Computed values

| Formula | Symmetry | Case | Functional | Result |
|---|---|---|---|---|
| Ni3 Ru3 Sc1 Zr1 | P4̄m2 | under uniaxial strain of +0.8% in the [110] direction | DFT-PBEsol | calculated band gap E_g 0.00 eV |
| Ag1 Li7 O4 | P4̄3m | keeping the NaLi₇O₄ lattice | rSCAN | m_e* 0.59 m_0 |